{"formula": "CH3NH2 adsorbed on Si-terminated Mo5Si3(110)", "xc": "rev-vdW-DF2", "shortest bond from adsorbate N to surface Mo [Å]": 2.33, "C-H bond length within the adsorbate [Å]": 1.10, "C-N bond length within the adsorbate [Å]": 1.48, "N-H bond length within the adsorbate [Å]": 1.03}